According to r2SCAN+rVV10, NaCl-type neptunium monoselenide has an average volume per atom of 25.4 Å3/atom.